- CdI2, 2D form: PBE E_vac − E_VBM 6.4 eV
- PtSe2, 2D form, biaxial strain ε∥ = -0.75%: PBEsol mean distance to the closest neighbouring atom 2.492 Å, thickness excluding van der Waals radii 2.626 Å, smallest first-neighbour distance of platinum 2.492 Å, largest Pt–ligand distance in the first coordination shell 2.492 Å